{"formula": "zirconium tin hafnium oxide Zr2SnHfO8", "sg": "I-42m", "xc": "MACE-MPA-0 (machine-learned potential)", "volume [A^3/atom]": 11.7}
{"formula": "magnesium cadmium zinc oxide Mg2CdZnO4", "sg": "P3m1", "case": "+3.6% (11-20) biaxial strain", "xc": "PBE", "volume [A^3/atom]": 13.9}
{"formula": "indium scandium oxide InScO3", "sg": "P6_3/mmc", "case": "-0.5% (0001) biaxial strain", "xc": "MACE-MPA-0 (machine-learned potential)", "volume [A^3/atom]": 13.1}
{"formula": "LaTi2SbO6", "sg": "Cm", "xc": "SevenNet-l3i5 (machine-learned potential)", "volume [A^3/atom]": 13.0}